{"formula": "HfZrZn2Ga", "sg": "Amm2, no. 38", "xc": "r²SCAN", "Hf-5d N(EF) per eV per Hf atom": 0.73, "Zr-4d N(EF) per eV per Zr atom": 0.79, "Zn-3d N(EF) per eV per Zn atom": 0.017, "Ga-4s N(EF) per eV per Ga atom": 0.008, "Ga-4p N(EF) per eV per Ga atom": 0.17}
{"formula": "Hf2MnIr", "sg": "P4/mmm, no. 123", "xc": "r²SCAN", "Hf-5d N(EF) per eV per Hf atom": 0.13, "Mn-3d N(EF) per eV per Mn atom": 0.11, "Ir-5d N(EF) per eV per Ir atom": 0.38}
{"formula": "Pt12ZnGa3", "sg": "P4/mmm, no. 123", "xc": "r²SCAN", "Pt-5d N(EF) per eV per Pt atom": 0.84, "Zn-3d N(EF) per eV per Zn atom": 0.015, "Ga-4s N(EF) per eV per Ga atom": 0.17, "Ga-4p N(EF) per eV per Ga atom": 0.12}
{"formula": "Ti3PtO", "sg": "I4/mcm, no. 140", "xc": "r²SCAN", "Ti-3d N(EF) per eV per Ti atom": 1.01, "Pt-5d N(EF) per eV per Pt atom": 0.32, "O-2p N(EF) per eV per O atom": 0.038}